Calculated properties

Crystal & Case & Theory & Remark & Energy difference from the polar Pca2_1 phase, E − E(Pca2_1) [meV per formula unit] \\
\hline
monoclinic (P21/c) ZrO2 with Na on 6.25% of the cation sites and compensating vacancies on 4.69% of the O sites & stress-free, one quasi-random Zr30Na2O61 cell & DFT (LDA) & not checked against measurements & -44.2 \\
K-doped antipolar orthorhombic Pbca ZrO$_2$ with 6.25% K on the cation sites and 4.69% charge-compensating O vacancies on the O sites & fully relaxed Zr$_{30}$K$_2$O$_{61}$ supercell, one special quasi-random structure & HSE06 on r2SCAN+rVV10 geometries & not checked against measurements; a more distorted form of the stress-free polar phase is lower & -19.6 \\
Sr-doped antipolar o-HfO$_2$ (Pbca), Sr on 3.12% of cation sites, 1.56% compensating and 3.12% uncompensated V_O as fractions of O sites & fully relaxed Hf$_{31}$SrO$_{61}$ supercell, one special quasi-random structure & r2SCAN+rVV10 & not checked against measurements & -16.4 \\
Ba,Mo co-doped antipolar orthorhombic Pbca HfO$_2$ with 3.12% Ba and 3.12% Mo on the cation sites & fully relaxed Hf$_{30}$BaMoO$_{64}$ supercell, one special quasi-random structure & DFT-PBEsol & not checked against measurements & -19.4 \\
antipolar orthorhombic (Pbca) ZrO$_2$ with Al on 12.5% of the cation sites and compensating vacancies on 3.12% of the O sites, the dopants filling adjacent cation planes in turn normal to the polar phase's c axis & Zr$_{28}$Al$_4$O$_{62}$ cell at its equilibrium lattice parameters & DFT (LDA) & not checked against measurements; the polar phase is strongly distorted & 18.1 \\
Sc,V co-doped antipolar orthorhombic Pbca HfO$_2$ with 3.12% Sc and 3.12% V on the cation sites & fully relaxed Hf$_{30}$ScVO$_{64}$ supercell, one special quasi-random structure & DFT (r2SCAN) & not checked against measurements & -7.8 \\
P42/nmc-phase ZrO$_2$ with 6.25% La cation substitution, charge-compensated by vacancies on 1.56% of O sites, plus uncompensated vacancies on another 3.12% of O sites & fully relaxed Zr$_{30}$La$_2$O$_{61}$ supercell, one special quasi-random structure & DFT (LDA) & the same calculation in r2SCAN+rVV10 missed its lab check & -28.5 \\
HfO$_2$ (tetragonal, P42/nmc) with [La] = 12.5% of cation sites, compensating [V_O] = 3.12% of O sites and the dopants filling consecutive cation planes normal to the FE-phase b axis one by one & Hf$_{28}$La$_4$O$_{62}$ cell at its equilibrium lattice parameters & DFT (r2SCAN) & the same calculation in r2SCAN+rVV10 missed its lab check; the tetragonal cell is distorted, and is tetragonal only on average & -6.4 \\
tetragonal (P42/nmc) HfO2 with Y on 6.25% of the cation sites, Gd on 6.25% of the cation sites and compensating vacancies on 3.12% of the O sites & stress-free, one quasi-random Hf28Y2Gd2O62 cell & DFT (r2SCAN) & the same calculation in r2SCAN+rVV10 missed its lab check; the tetragonal cell is distorted, and is tetragonal only on average & -9.2 \\
monoclinic (P21/c) ZrO2 with La on 12.5% of the cation sites and Mo on 6.25% of the cation sites & stress-free, one quasi-random Zr26La4Mo2O64 cell & r2SCAN+rVV10 & not checked against measurements; the monoclinic phase is strongly distorted & -17.8 \\
P42/nmc tetragonal ZrO$_2$ containing 6.25% magnesium and 12.5% niobium on the metal sites & fully relaxed Zr$_{26}$Nb$_4$Mg$_2$O$_{64}$ supercell, one special quasi-random structure & DFT (LDA) & the same calculation in r2SCAN+rVV10 missed its lab check & 11.1 \\
monoclinic (P21/c) Hf0.5Zr0.5O2 with Sr on 6.25% of the cation sites and W on 6.25% of the cation sites & stress-free, one quasi-random Hf14Zr14Sr2W2O64 cell & DFT (LDA) & not checked against measurements & -25.0 \\
chromium-doped o-HfO$_2$ (Pbcn), dopant content 12.5% of cation sites, compensating oxygen-vacancy content 3.12% of oxygen sites & fully relaxed Hf$_{28}$Cr$_4$O$_{62}$ supercell, one special quasi-random structure & DFT (r2SCAN) & not checked against measurements & 2.0 \\
Tb-doped m-ZrO$_2$ (P21/c), 18.8 cat% Tb, with 4.69% compensating O vacancies & fully relaxed Zr$_{26}$Tb$_6$O$_{61}$ supercell, one special quasi-random structure & HSE06 on r2SCAN+rVV10 geometries & not checked against measurements; the polar phase is strongly distorted; a more distorted form of the stress-free polar phase is lower & -34.8 \\
non-polar orthorhombic Hf$_{0.5}$Zr$_{0.5}$O$_2$ (space group Pbcn) co-doped with 6.25 cat.% Mg and 6.25 cat.% W & fully relaxed Hf$_{14}$Zr$_{14}$Mg$_2$W$_2$O$_{64}$ supercell, one special quasi-random structure & HSE06 on r2SCAN+rVV10 geometries & not checked against measurements & -9.1 \\
Tm-doped m-ZrO$_2$ (P21/c), 18.8 cat% Tm, with 4.69% compensating O vacancies & fully relaxed Zr$_{26}$Tm$_6$O$_{61}$ supercell, one special quasi-random structure & r2SCAN+rVV10 & not checked against measurements; the polar phase is strongly distorted; the monoclinic phase is strongly distorted & -5.7 \\
La,P co-doped antipolar orthorhombic Pbca Hf$_{0.5}$Zr$_{0.5}$O$_2$ with 6.25% La and 6.25% P on the cation sites & fully relaxed Hf$_{14}$Zr$_{14}$La$_2$P$_2$O$_{64}$ supercell, one special quasi-random structure & HSE06 on r2SCAN+rVV10 geometries & not checked against measurements; the polar phase is strongly distorted; a more distorted form of the stress-free polar phase is lower & -15.3 \\
tetragonal (P42/nmc) HfO2 with Sr on 3.12% of the cation sites and Nb on 6.25% of the cation sites & stress-free, one quasi-random Hf29Nb2SrO64 cell & DFT (r2SCAN) & the same calculation in r2SCAN+rVV10 missed its lab check; the tetragonal cell is distorted, and is tetragonal only on average & 45.5 \\
t-phase ZrO$_2$ (P42/nmc) doped with 6.25% Ta (cation-site basis) and 3.12% N (anion-site basis) & fully relaxed Zr$_{30}$Ta$_2$O$_{62}$N$_2$ supercell, one special quasi-random structure & DFT (LDA) & the same calculation in r2SCAN+rVV10 missed its lab check & 17.6 \\